DFT results

ωB97M-V//r2SCAN+rVV10 predicts that SiI4 on H-terminated Si0.5Ge0.5(100)-(2×1), with one H per dimer atom (coverage 0.82 per nm², intact) (remark: not checked against measurements; one random arrangement of the alloy) has a binding energy to the surface (negative if bound) of -0.63 eV.

rev-vdW-DF2//r2SCAN+rVV10 gives adsorbed HfI4 on clean Cu2O(111) (coverage 0.81 per nm², intact) (remark: not checked against measurements; partly dissociated, with a bond stretched by over 18%; the surface is metastable, as it has a lower form; at best metastable, as a reacted form is lower in r2SCAN+rVV10; a bond of the surface opens) a binding energy to the surface (negative if bound) of -4.59 eV.

rev-vdW-DF2//r2SCAN+rVV10 gives CF2 adsorbed on bare AlN(10-10) (coverage 1.08 per nm², intact) (remark: not checked against measurements; at best metastable, as a reacted form is lower in r2SCAN+rVV10) a binding energy to the surface (negative if bound) of -2.59 eV.

RPBE-D3//r2SCAN+rVV10 predicts that SiCl4 adsorbed on amorphous HfO2 with 6.7 OH per nm² (coverage 0.84 per nm², intact) (remark: not checked against measurements; one small patch, and a learned potential made the glass; at best metastable, as a reacted form is lower in r2SCAN+rVV10) has a binding energy to the surface (negative if bound) of -0.89 eV.

RPBE//rev-vdW-DF2 gives HCl adsorbed on Mo/Si-terminated tetragonal MoSi2(110) (remark: the same calculation in rev-vdW-DF2 missed its lab check; some starts fell apart, so it may be short-lived) a ΔE_ads (negative for stable adsorption) of -0.04 eV.

rev-vdW-DF2 gives Hf(OMe)4 adsorbed on bare θ-TaN(0001), ending in Ta (coverage 1.12 per nm², intact) (remark: the same calculation in r2SCAN+rVV10 missed its lab check; partly dissociated, with a bond stretched by over 18%; counts from the monomer, though the vapour can be largely dimers; the surface is metastable, as it has a lower form) a binding energy to the surface (negative if bound) of -3.36 eV.

r2SCAN+rVV10 gives MgCp2 adsorbed on a free monolayer of MoS2, with one top S in 16 missing (coverage 0.72 per nm², intact) (remark: not checked against measurements) a binding energy to the surface (negative if bound) of -0.55 eV.

HSE06-D3//r2SCAN+rVV10 predicts that BCl3 adsorbate on Si–CH3-functionalized α-cristobalite SiO2(101) (Si–CH3: 4.9 nm⁻²) (coverage 0.61 per nm², intact) (remark: not checked against measurements) has a binding energy to the surface (negative if bound) of -0.30 eV.

HSE06-D3//r2SCAN+rVV10 predicts that Zr(NEtMe)4 adsorbed on Si(100)-(2×1), with one H on each dimer atom (coverage 0.42 per nm², intact) (remark: not checked against measurements) has a binding energy to the surface (negative if bound) of -0.86 eV.

optB88-vdW//rev-vdW-DF2 predicts that HN(CH3)2(ads) on Co(0001) (remark: the same calculation in rev-vdW-DF2 missed its lab check) has a ΔE_ads (negative for stable adsorption) of -1.15 eV and an E_form (ref. CH4(g), NH3(g), H2(g)) of 0.73 eV.

rev-vdW-DF2 predicts that CO2 on Ni-terminated δ-Ni2Si(100), indexed with b < a < c (remark: this method missed its lab check) has a ΔE_ads (negative for stable adsorption) of -0.42 eV and an E_form (ref. H2O(g), CH4(g), H2(g)) of 1.57 eV.

HSE06-D3//r2SCAN+rVV10 predicts that atomic O on the (10-10) surface of GaN whose topmost Ga and N atoms each carry one OH and one H, respectively (coverage 1.01 per nm²) (remark: not checked against measurements; a bond of the surface opens) has a binding energy to the surface (negative if bound) of -2.09 eV and an E_ad referenced to 0.5 O2 of 0.63 eV.